Calculated properties

crystal	method	remark	ΔE_hop, easy direction [eV]
a single Cu adatom on W(110) with Ti in a quarter of its top layer	RPBE	not checked against measurements; the added element's arrangement is assumed	0.454
isolated Zr adatom on graphene	PBEsol	the same calculation in r2SCAN+rVV10 missed its lab check on barriers	0.662